We ran PBE+D3(BJ) on a 2D sheet of SnPtS$_{2}$Se$_{2}$ (space group P2/m, no. 10) (2 monolayers) and found that its cleavage energy is 0.44 J/m2.